DFT results

At the rev-vdW-DF2 level, RuO on the (10-11) surface of ruthenium shows a nearest-neighbour distance from adsorbate Ru to surface Ru of 2.41 Å, a d_min(O–Ru), adsorbate O to surface Ru of 2.04 Å and a Ru–O bond length in the adsorbate of 1.97 Å.